Simulation summary

compound & symmetry & functional & occupation n_5d per La atom & occupied La 5d band center relative to the Fermi level [eV] & occupation n_4f per La atom & occupied La 4f band center relative to the Fermi level [eV] & occupation n_5d per Au atom & occupied Au 5d band center relative to the Fermi level [eV] \\
\hline
LaMgAuZn$_{2}$ & Imm2, No. 44 & DFT (r2SCAN) & 2.6 & -2.16 & 0.2 & -1.66 & 9.7 & -5.09 \\